* AgCuGa4 (P4/mmm): LDA (VWN) density of states N(E) averaged over approximately E_F ± 0.2 eV 0.290 states/eV per atom
* InAl3As2Sb2 (R3m), -1.5% biaxial strain in the (0001) plane: GGA-PBEsol E_strain 4.787 meV atom⁻¹, mean biaxial stress (tension positive) -1.912 GPa